Calculations on RhAs2 [P21/c] (elements: metals) with r2SCAN+rVV10 yield a lowest E_f (antisite pair) of 4.41 eV.
With r2SCAN+rVV10, we obtain for AgIn2AsS2 [I-4m2] a lowest E_f (antisite pair) of 0.48 eV.
Calculations on Fe3Al8 [C2/c] with DFT-r2SCAN yield a lowest E_f (antisite pair) of 1.38 eV.
With DFT-r2SCAN, we obtain for LaGaTe2 [P21/m] a lowest E_f (antisite pair) of 0.85 eV.
Calculations on Pa3Mn2Al3 [C2/m] with DFT-r2SCAN yield a lowest E_f (antisite pair) of 1.47 eV.
Calculations on Hf3CuN [Cmcm] with DFT-r2SCAN yield a lowest E_f (antisite pair) of 3.84 eV.
With DFT-r2SCAN, we obtain for TbAl3 [R-3m] a lowest E_f (antisite pair) of 3.36 eV.
With DFT-r2SCAN, we obtain for Fe2TiO5 [P-1] (elements: metals) a lowest E_f (antisite pair) of -0.26 eV.
Calculations on CuScS2 [P3m1] with DFT-r2SCAN yield a lowest E_f (antisite pair) of 1.76 eV.
Calculations on NaMnAs [P4/nmm] with DFT-r2SCAN yield a lowest E_f (antisite pair) of 2.31 eV.
Calculations on MgCoSi2 [Cmcm] (elements: metals) with DFT-r2SCAN yield a lowest E_f (antisite pair) of 1.29 eV.
With DFT-r2SCAN, we obtain for Ti13Co8Al9 [R3m] a lowest E_f (antisite pair) of -0.03 eV.
With DFT-r2SCAN, we obtain for Mn7ZnN2 [P4/mmm] a lowest E_f (antisite pair) of 0.38 eV.
Calculations on ScRhSb [F-43m] with DFT-r2SCAN yield a lowest E_f (antisite pair) of 1.97 eV.
Calculations on Sc3SbTe3 [I4132] with r2SCAN+rVV10 yield a lowest E_f (antisite pair) of 0.69 eV.
Calculations on alpha-Co2Si with DFT-r2SCAN yield a lowest E_f (antisite pair) of 1.34 eV.
Calculations on Zr2Si [I4/mcm] with DFT-r2SCAN yield a lowest E_f (antisite pair) of 4.31 eV.
With DFT-r2SCAN, we obtain for Sr5Cd3 [I4/mcm] a lowest E_f (antisite pair) of 1.26 eV.
Calculations on Ca5Al2Bi6 [Pbam] with DFT-r2SCAN yield a lowest E_f (antisite pair) of 1.58 eV.
Calculations on MnFe2B4 [Immm] with DFT-r2SCAN yield a lowest E_f (antisite pair) of 0.50 eV.
Calculations on LiHoS2 [R-3m] with r2SCAN+rVV10 yield a lowest E_f (antisite pair) of 0.72 eV.
Calculations on TiFeCoSi [F-43m] with DFT-r2SCAN yield a lowest E_f (antisite pair) of -0.02 eV.
With DFT-r2SCAN, we obtain for FeNi5 [C2/m] a lowest E_f (antisite pair) of -0.28 eV.
With DFT-r2SCAN, we obtain for FeNi2 [Immm] a lowest E_f (antisite pair) of 0.20 eV.